Calculations on the etch step (*Si)2(*SiH)Si(OH) + HF(g) → (*Si)2(*SiH)SiF + H2O(g) (HF replacing OH) on one-OH-one-H-per-dimer Si(100)-(2×1) with all OH on the same side of the row (1.18 nm² cell) with RPBE//r2SCAN+rVV10 (remark: r2SCAN+rVV10 missed its lab check on barriers) yield an activation energy from the adsorbed state of 1.01 eV, a transition-state energy vs. reactants at infinite separation of 0.57 eV and a reverse barrier from the adsorbed products of 0.98 eV.

Calculations on the reaction O-Zr(NEtMe)3* + NH3 → O-Zr(NH2)(NEtMe)2* + HNEtMe (co-reactant's ligand exchange; following O-H* + Zr(NEtMe)4 → O-Zr(NEtMe)3* + HNEtMe; the grafted Zr is bonded to one O and one OH of the surface) on α-cristobalite SiO2(101) surface with a single-silanol density of 4.9 nm⁻² (1.63 nm² cell) with RPBE//r2SCAN+rVV10 (remark: r2SCAN+rVV10 missed its lab check on barriers; a lower path may exist) yield an activation energy from the adsorbed state of 0.40 eV, a saddle-point energy relative to the separated reactants of 0.19 eV, a ΔE‡_rev (referenced to an intermediate) of 0.34 eV and an overall activation energy, largest rise from any state to a later one, with desorption included of 0.40 eV.

Calculations on the reaction O-H* + HfCl4 → O-HfCl3* + HCl on m-HfO2(-111) with surface hydroxyls present as bridging OH (2.3 nm⁻²) and terminal OH (2.3 nm⁻²) (1.31 nm² cell) with ωB97M-V//r2SCAN+rVV10 (remark: r2SCAN+rVV10 missed its lab check on barriers; the saddle may be that of another motion) yield an activation barrier from the adsorbed state of 0.60 eV, an ETS − E(separated reactants) of -2.60 eV and a largest step barrier relative to a minimum on the path of 0.65 eV.

Calculations on the reaction MoOF3* + H2 → MoHF3(OH)* on amorphous Si3N4 with 4.3 NH2 and 4.3 NH per nm², carrying the product of N-H* + MoOF4 → N-MoOF3* + HF (1.16 nm² cell) with optB88-vdW//r2SCAN+rVV10 (remark: not checked against measurements; its edge-sharing tetrahedra may be unusually reactive; one patch of a glass that a learned potential made; the slab has a lower form) yield an activation barrier from the adsorbed state of 2.32 eV, an ETS − E(separated reactants) of 2.22 eV and a ΔE_rxn (separated reactants → adsorbed products) of 1.31 eV.

Calculations on the etch step (*Si)2(*SiF)GeF → the surface without it + GeF2(g) (GeF2 leaving, with its neighbour's F) on Si0.5Ge0.5(100)-2×1 capped with one F per dimer atom (at a site where one Ge atom starts bonded to F at 1.74, Si at 2.40, Si at 2.41, Si at 2.46 Å, 1.22 nm² cell) with HSE06-D3(BJ)//r2SCAN+rVV10 (remark: r2SCAN+rVV10 missed its lab check on barriers; for the first to leave a perfect terrace; one random arrangement of the alloy; the products lie above the transition state; the saddle covers only part of the step) yield a kinetic barrier of 2.02 eV.